First-principles data

Crystal	Space group	Functional	Result
Ag2CdCl5	Cmcm	r²SCAN+rVV10	E_form -0.88 eV atom⁻¹
Zn2V3O8	C2/m	r²SCAN+U	shear modulus of elasticity 46.3 GPa; tensile modulus 127 GPa; Poisson ratio (ν) 0.37; mass per unit volume 4.94 g/cc; hydrostatic bulk modulus 156 GPa; universal anisotropy index (5G_V/GR + KV/KR − 6) 4.1
MgAl2Br8	C2/c	r²SCAN+rVV10 shifted to the HSE06 gap	refractive index n (λ → ∞) 1.80; optical permittivity ε_opt 3.24; n at 589 nm 1.83; birefringence Δn at long wavelengths 0.024; Δn(589 nm) 0.027; Abbe number Vd 36
Bi7Fe3Ti3O21	Cm	r²SCAN+U	hole mass along the b-axis 0.53 m_e; hole eff. mass (a direction) 1.1 m_e